First-principles data

harmonic transition-state theory on optB88-vdW//rev-vdW-DF2 run on cyclo[CH₂CH₂CH₂CH₂CH]* → cyclo[CH₂CH₂CH₂CHCH]* + H* on Ir(100) (remark: the same calculation in rev-vdW-DF2 missed its lab check on barriers) finished: log10 of the forward rate constant in s⁻¹ (200 °C) = 10.6, log10 of the forward rate constant in s⁻¹ (300 °C) = 11.0, log10 of the forward rate constant in s⁻¹ (400 °C) = 11.3, log10 of the backward rate constant in s⁻¹ (300 °C, per site at unit coverages) = 5.1
harmonic transition-state theory on optB88-vdW//rev-vdW-DF2 run on on Mo(111), the step Mo(cyclo-CCHCHCHCHCH)(C₆H₆)(a) → Mo(C₆H₆)(a) + cyclo-CCHCHCHCHCH(a) (remark: the same calculation in rev-vdW-DF2 missed its lab check on barriers; an adsorbate's ring lies on the surface, and has nearly left its metal) finished: log10 of the forward rate constant in s⁻¹ (200 °C) = 9.5, log10 of the forward rate constant in s⁻¹ (300 °C) = 10.0, log10 of the forward rate constant in s⁻¹ (400 °C) = 10.4
harmonic transition-state theory on rev-vdW-DF2 run on reaction Ru(Me-amd)2(CO)2* → Ru(CH3NC(CH3)NCH2)(Me-amd)(CO)2* + H* on Ru(0001) precovered with 5.7 NH per nm², 1.59 nm² cell, Me-amd: N,N'-dimethylacetamidinate (remark: this method missed its lab check on clean surfaces' barriers; may be too fast, as any rise to the separated fragments isn't counted) finished: log10 of the forward rate constant in s⁻¹ (200 °C) = 9.7, log10 of the forward rate constant in s⁻¹ (300 °C) = 10.3, log10 of the forward rate constant in s⁻¹ (400 °C) = 10.8, log10 of the reaction probability per collision from the gas (300 °C, if the layer doesn't block it) = 0.0
harmonic transition-state theory on r2SCAN+rVV10//rev-vdW-DF2 run on bond scission of adsorbed CH₃C(O)₂CHC(CH₃)O that gives CH₃C(O)₂CHC(CH₂)O* and H* on rhodium (100) (remark: the same calculation in rev-vdW-DF2 missed its lab check on barriers) finished: log10 of the forward rate constant in s⁻¹ (200 °C) = 11.9, log10 of the forward rate constant in s⁻¹ (300 °C) = 12.0, log10 of the forward rate constant in s⁻¹ (400 °C) = 12.0, log10 of the backward rate constant in s⁻¹ (300 °C, per site at unit coverages) = 6.1